{"compound": "thermal ALD of W on W(110) from W(CH3)6, then O2, then H2", "system": "doses: 10 Pa for 2 s then 100 Pa for 10 s then 100 Pa for 10 s, with 5 s purges", "method": "a mean-field microkinetic model on rev-vdW-DF2 (worse than guessing on published processes)", "remark": "this model missed its lab check; the model has no sink for the precursor's carbon, so any that stays limits growth; saturation is unsure, as dense layers rebuild the surface; rests on which adsorbates are assumed to crowd each other; the precursor may go on decomposing, so the real window may end far lower; the film may be impure", "lowest temperature of the ALD window (scanned from 50 to 400 °C) [°C]": 175}
{"compound": "thermal ALD of rhodium on Rh(100) with Rh(CH₂CHCH₂)(CO)₂ as the precursor, followed by O₂ and then H₂", "system": "doses: 10 Pa for 2 s then 100 Pa for 10 s then 100 Pa for 10 s, with 5 s purges", "method": "a mean-field microkinetic model on optB88-vdW//rev-vdW-DF2 (worse than guessing on published processes)", "remark": "this model missed its lab check; the model has no sink for the precursor's carbon, so any that stays limits growth; saturation is unsure, as dense layers rebuild the surface", "lowest temperature of the ALD window (scanned from 50 to 400 °C) [°C]": 50}